Formula	Space group	Case	Method	Fermi contact hyperfine coupling a_iso of ¹⁷O [MHz]	Anisotropic part b of the ¹⁷O hyperfine interaction (A∥ = a_iso + 2b) [MHz]	Nuclear quadrupole coupling constant of ¹⁷O [MHz]	Spin-up minus spin-down electron count in the atom's Voronoi cell [electrons]
α-quartz SiO2	P3_221, #154	complex formed by C incorporated on the O sublattice and P incorporated on the Si sublattice, charge 0, spin 1/2, about C1 symmetry, nucleus: O with 1 P at 1.57 Å and 1 Si at 1.64 Å, 2.65 Å from the atom with the most spin	PBEsol on HSE06 geometries	-25.7	-7.11	-6.81	0.044